First-principles data

Al3UMo4O20 (space group No. 1) by r²SCAN+U -> E_f -2.39 eV/atom